{"formula": "BaSr2Pb3Se5S", "sg": "No. 1", "xc": "GGA-PBEsol", "hole effective mass mh* harmonically averaged over directions [m0]": 0.331, "Voigt–Reuss–Hill shear modulus [GPa]": 26.48, "VRH Young's modulus [GPa]": 67.27, "ω_max(Γ) of the simulation cell [cm⁻¹]": 189.0, "mixing energy relative to BaSr2Pb3S6 and BaSr2Pb3Se6 in the C2/m structure [meV atom⁻¹]": 3.598, "Hill-averaged Poisson ratio": 0.270}
{"formula": "Nb2Pd3", "sg": "No. 71", "xc": "MACE-MPA-0 (machine-learned potential)", "lowest q = 0 optical phonon frequency ν_opt (minus sign if imaginary) [cm⁻¹]": 69.38}
{"formula": "wolframite-type GaTaO4", "sg": "No. 13", "xc": "HSE", "calculated direct band gap [eV]": 5.348}
{"formula": "RbAu2PSe4", "sg": "No. 23", "xc": "HISS+SOC", "shear sound speed (polycrystalline) [km/s]": 1.028, "elastic-constant Debye temperature TD [K]": 110.3}
{"formula": "MoBr6", "sg": "No. 148", "case": "at a pressure of 8 GPa", "xc": "r2SCAN+rVV10", "remark": "without LO-TO splitting", "highest-frequency Γ mode without LO–TO splitting [cm⁻¹]": 261}
{"formula": "Rb2ZnI3Cl", "sg": "No. 71", "xc": "LDA", "atomic volume [A^3/atom]": 34.4}
{"formula": "FePdNi", "sg": "No. 107", "xc": "MACE-MPA-0 (machine-learned potential)", "remark": "without LO-TO splitting", "highest-frequency Γ mode without LO–TO splitting [cm⁻¹]": 248}
{"formula": "InGaPAs", "sg": "No. 156", "xc": "HISS", "calculated E_gap [eV]": 1.26}